First-principles data

trigonal Be2BiI (P3m1) was studied in DFT-LDA (remark: doubtful), where its frequency of the lowest Γ-point optical mode (negative values denote imaginary frequencies) equals 34.94 cm^-1.

orthorhombic CGe2Si5Sn2 (Imm2) (at p = 3 GPa) was studied in DFT (PBEsol), where its atomic volume equals 20.1 Å³ per atom.

tetragonal Al4PbSrTe8 (P422) was studied in PET-MAD-S 1.6 (machine-learned potential), where its atomic volume equals 33.1 Å³ per atom.

Within DFT-LDA, orthorhombic ordered Sn0.25Ge0.75O2 (Immm) (+1.6% uniaxial deformation along [010]) is found to have a calculated band gap Eg of 1.05 eV.